DFT results

* Ti-Au-Zn compound TiAuZn (P6₃/mmc, no. 194): MACE-MPA-0 (machine-learned potential) (remark: without LO-TO splitting) highest Γ-point phonon frequency 227 cm^-1
* As₂Ga₆InP₅ (R3m, no. 160), -0.75% uniaxial strain along [11-20]: PBEsol (remark: without LO-TO splitting) highest Γ-point phonon frequency 375 cm^-1
* Rh-Pt-Zn-Cd compound RhPtZnCd (Pmmm, no. 47): PBEsol (remark: without LO-TO splitting) highest Γ-point phonon frequency 243 cm^-1
* CNb₂P₂ (C2/m, no. 12): rVV10 (remark: without LO-TO splitting) highest Γ-point phonon frequency 594 cm^-1